First-principles data

crystal & symmetry & case & theory & result \\
\hline
MoCrSiGe & P21 & (001) surface, 9.7 Å film & GGA-PBE & average nearest-neighbor distance 2.446 Å; vertical distance between the film's topmost and bottommost nuclei 8.614 Å; closest atom–atom distance 2.382 Å \\
Ge$_4$SOSeTe & No. 6 & - & rVV10 & Γ-point frequency of the computational cell's topmost phonon branch 466.2 cm⁻¹ \\
molybdenum mononitride & No. 194 & - & revPBE & N(E) within ~0.4 eV of E$_F$ 0.405 states/eV per atom \\
GaAl$_2$P$_2$As(010) slab & No. 44 & 5.9-Å-thick slab & LDA & calculated direct band gap 0.555 eV \\